Calculated properties

- scheelite SrWO4 [I41/a]: r2SCAN meta-GGA formation energy -2.9 eV/atom; vs experiment: formation enthalpy -2.879 eV/atom (298 K)
- GdMnCu₄ [F4̄3m, No. 216]: r2SCAN meta-GGA computed band gap 0.0 eV
- fayalite (Fe₂SiO₄): r2SCAN+U bulk modulus 138 GPa; vs experiment: bulk modulus 128 GPa (fayalite, adiabatic)
- Cu₂CdP₈ [P2₁/c, No. 14]: r2SCAN+rVV10 volume 18 Å³/atom
- Sc₂GaN₃ [Cmc2₁, No. 36]: TASK computed excess of the least direct gap over the band gap in TASK 0.00 eV
- GeSi₃O₈ [P3₂21, No. 154]: r2SCAN meta-GGA shear modulus 39 GPa, Young's modulus 90 GPa
- AlSb [Cm, No. 8]: HSE06 hybrid DFT computed least direct gap 1.39 eV; vs experiment: AlSb (F-43m): smallest direct gap 2.3 eV (300 K)
- Mg3SnAs2SeS [Pmm2], temperature: 300: Boltzmann equation in PET-MAD, on a structure that the potential relaxed and DFT didn't share of the lattice thermal conductivity that is tunnelling between modes at 300 K by the Boltzmann equation in a learned potential 0.54 %, share of the heat-carrying phonons' scattering that is by four-phonon collisions at 300 K by the Boltzmann equation in a learned potential 8.5 %, free path beyond which half of the heat is carried at 300 K by the Boltzmann equation in a learned potential 97.0 nm, lattice thermal conductivity along a at 300 K by the Boltzmann equation in a learned potential 17.80 W/(m K), lattice thermal conductivity along b at 300 K by the Boltzmann equation in a learned potential 16.41 W/(m K), lattice thermal conductivity along c at 300 K by the Boltzmann equation in a learned potential 7.77 W/(m K)
- Ca2ScNbSi2O10 [P-1], (110) surface: r2SCAN meta-GGA surface energy 0.9 J/m2
- CaSnTe2 [P4/nmm], (110) surface: r2SCAN+rVV10 surface energy 0.4 J/m2
- Ni₃Be₂Si₂ [R3m, No. 160]: r2SCAN meta-GGA computed band gap 0.0 eV
- LiMgAuAl₂O₅ [P2₁/m, No. 11]: HSE06 hybrid DFT computed band gap 2.5 eV